Task: estimate the LAK on r²SCAN geometries result for an O atom (bonded to 1 Ga and 2 Zn; 3.86 Å from the defect) at an O vacancy holding two H (charge +2; as one H on metal and a hydroxyl; the missing O was bonded to 2 In and 1 Ga; nearest metals Ga at 1.7 Å, In at 2.0 Å, In at 2.4 Å, Ga at 3.3 Å and Zn at 3.8 Å) in low-density a-InGaZnO4 (ρ = 4.75 g/cm³) (remark: such values missed their lab check; a learned potential made the glass).
Answer: quadrupole coupling C_Q of ¹⁷O 5.07 MHz

Q: What does ωB97M-V//ωB97X-D3(BJ) give for the gas-phase dissociation Zn(CH2SiMe3)Cl → ZnCl + CH2SiMe3 (remark: not checked against measurements)?
A: The bond dissociation energy at 0 K is 3.26 eV.

Task: estimate the r²SCAN result for an In atom (bonded to 5 O; to 6 O without the defect; 2.33 Å from the defect) at an O vacancy (charge 0; the missing O was bonded to 3 In and 1 Zn; nearest metals In at 1.2 Å, Zn at 2.1 Å, In at 2.3 Å, In at 3.1 Å and In at 3.2 Å) in a-In-Zn-O (cation ratio In:Zn = 1:2) (remark: not checked against measurements; a learned potential made the glass; the structure isn't a minimum in HSE06; with the core hole its sign may differ).
Answer: initial-state In 1s binding-energy shift (relative to its element's mean in the defect-free film) 0.00 eV and initial-state In 1s binding-energy shift (relative to the same atom without the defect) 0.30 eV

Task: estimate the r²SCAN result for an In atom (neighbours O at 2.03, 2.07, 2.09, 2.21 and 2.28 Å; nearest metal Zn at 2.93 Å; 2.31 Å from the defect) at an O vacancy (charge +1; the missing O was bonded to 1 In and 2 Ga; nearest metals Ga at 1.8 Å, Ga at 2.0 Å, In at 2.3 Å, Ga at 3.4 Å and Zn at 3.6 Å) in amorphous In-Ga-Zn oxide (In:Ga:Zn = 2:3:1) (remark: a learned potential made the glass; this form is never the stable one in HSE06).
Answer: net s spin on the atom (in its PAW sphere) 0.004 electrons, net p spin on the atom (in its PAW sphere) 0.001 electrons and net d spin on the atom (in its PAW sphere) 0.003 electrons